Q: What does LAK on r²SCAN geometries give for an O atom (neighbours Zn at 1.95 Å (which has 5 O), Zn at 1.97 Å (4 O), In at 2.11 Å (6 O), Zn at 2.30 Å (4 O); 2.5 Å from the defect) at interstitial H (charge -1; as H on metal; nearest metals Zn at 1.7 Å, In at 1.9 Å, Zn at 3.0 Å, Ga at 3.3 Å and Ga at 3.5 Å) in low-density a-InGaZnO4 (ρ = 5.53 g/cm³) (remark: such values missed their lab check; a learned potential made the glass; usually not the lowest form at this charge; the sign means little, as η is near 1)?
A: The ¹⁷O C_Q is 2.28 MHz and the electric field gradient asymmetry parameter is 0.98.